Computed values

| Compound | Space group | Method | Wavelength at the reflectance minimum [nm] | Reflectivity at the dip [%] |
|---|---|---|---|---|
| Mg4Ir | I4/m, No. 87 | DFT (r2SCAN) | 440 | 49 |
| YTa2Ga4 | I4/mmm, No. 139 | DFT (r2SCAN) | 440 | 46 |
| Sc8P3Te4Se | R-3m, No. 166 | DFT (r2SCAN) | 450 | 29 |
| CaAgZnSn2 | I-4m2 | DFT (r2SCAN) | 700 | 46 |
| Sr7Sn3O2 | Cmmm, No. 65 | DFT (r2SCAN) | 480 | 33 |
| TiCo4Ir | F-43m, No. 216 | DFT (r2SCAN) | 420 | 53 |
| CaAg6O8 | Fm-3m, No. 225 | DFT (r2SCAN) | 540 | 19 |
| ScAg3In | Cmcm, No. 63 | DFT (r2SCAN) | 450 | 48 |